LaSc2Ag (P4mm) / r²SCAN / enthalpy of formation -0.09 eV atom⁻¹
La2Ga4O9 (Pbam) / r²SCAN / stiffness matrix element C44 39.0 GPa / stiffness matrix element C55 44.4 GPa / stiffness matrix element C66 78.0 GPa
Ca2PdPtZn (Imm2) / r²SCAN / density of electronic states at ε_F 0.40 per eV per atom
Co5Ir4 (I4/mmm) / r²SCAN / shortest Co–Co bond length 2.47 angstrom / shortest Co–Ir bond length 2.60 angstrom
Cs5PuO6 (C2/m) / r²SCAN / energy above the hull (EAH) 0.0 meV per atom / E_coh 4.02 eV atom⁻¹ / density ρ 5.91 g/cm3 / DFT+SOC formation energy -2.102 eV atom⁻¹
Cr2VO6 (P42/mnm) / r2SCAN+U / relative change in magnetic moment per unit volumetric strain, (dM/M)/(dV/V) 0.82 / incompressibility K 234 GPa
K3SmTb2Te6 (C2/m) / r2SCAN+rVV10 / energy separation ΔE to the next valence band 0.00 eV
Ag2Au7Al2 (Imm2) / r²SCAN / shortest Au–Al bond length 2.61 angstrom / shortest Ag–Au bond length 2.80 angstrom
RbKNaBP2 (C2/m) / r2SCAN+rVV10 / hole effective mass along the b axis 1.0 m0 / effective mass of holes at 20° to the c-axis 3.3 m0 / hole effective mass at 20° from the a* axis 8.5 m0
SrMg2O3 (Immm) / GW (G0W0@r2SCAN) / computed electronic band gap 6.06 eV
LaCuMgSe3 (P21/m) / r²SCAN / Pugh's ratio B/G 1.88 / P-wave velocity V_P 4.23 km s⁻¹ / shear wave velocity 2.36 km s⁻¹ / average speed of sound 2.63 km s⁻¹ / Debye temp. 275 K / minimum lattice contribution to the thermal conductivity 0.62 W/m-K
EuRuGe (P4/nmm) / r²SCAN / enthalpy of formation -0.62 eV atom⁻¹
PtAuBi4 (P21/c) / r2SCAN+rVV10 / mean Bader basin volume V_Bader of Pt 24.4 Å^3 / mean Bader basin volume V_Bader of Au 25.2 Å^3 / mean Bader basin volume V_Bader of Bi 27.6 Å^3
Zn2SnTe4 (P-42m) / r2SCAN+rVV10 / volume-specific absorption cross-section σ_abs/V of a small sphere in H₂O (400–700 nm) 5.4 μm²/μm³ / volume-specific absorption cross-section σ_abs/V of a small sphere in H₂O (700–1350 nm) 1.8 μm²/μm³
Ta4Nb3Cr (P4/mmm) / r²SCAN / DOS(E_F) (with SOC) 1.20 per eV per atom / E_coh with spin-orbit coupling 6.52 eV atom⁻¹
Sc5Si2As (I4/mcm) / r²SCAN / shortest Si–Si bond length 2.57 angstrom / shortest Sc–Si bond length 2.74 angstrom / shortest Sc–As bond length 2.93 angstrom
Hf5Rh4Pd (P4/mmm) / r²SCAN / Im ε_inter at ħω = 0.5 eV 88 / Im ε_inter at ħω = 0.75 eV 44 / Im ε_inter at ħω = 1 eV 18 / Im ε_inter at ħω = 1.25 eV 12 / Im ε_inter at ħω = 1.5 eV 11 / Im ε_inter at ħω = 2 eV 6.7
CrPd6Cu2 (C2/m) / r²SCAN / density of electronic states at ε_F 0.89 per eV per atom
SrCuBiSb (P4/nmm) / r2SCAN+rVV10 / DOS(E_F) (with SOC) 0.44 per eV per atom
Mo2AsP3 (Cm) / r²SCAN / shortest P–P bond length 2.19 angstrom / shortest As–P bond length 2.26 angstrom / shortest Mo–P bond length 2.46 angstrom
LiLa4NiO8 (Cmmm) / HSE / computed electronic band gap 3.64 eV
barium cuprate (BaCuO2) (Cmcm) / r²SCAN / stiffness matrix element C11 104 GPa / stiffness matrix element C12 67.9 GPa / stiffness matrix element C13 46.6 GPa / stiffness matrix element C22 193 GPa / stiffness matrix element C23 72.4 GPa / stiffness matrix element C33 168 GPa
Rb3Pm2HoSe6 (C2/m) / r2SCAN+rVV10 / shortest Ho–Se bond length 2.88 angstrom / shortest Pm–Se bond length 2.95 angstrom / shortest Rb–Se bond length 3.40 angstrom
YRh4B4 (P42/nmc) / r²SCAN / volume-specific absorption cross-section σ_abs/V of a small sphere in H₂O (400–700 nm) 14 μm²/μm³ / volume-specific absorption cross-section σ_abs/V of a small sphere in H₂O (700–1350 nm) 5.2 μm²/μm³